First-principles data

crystal & symmetry & method & remark & ω_max(Γ) [cm⁻¹] \\
\hline
RbSc5Te8 & C2/m & r²SCAN+rVV10 & without LO-TO splitting & 271 \\
TaF5 & Pnma & r²SCAN+rVV10 & without LO-TO splitting & 760 \\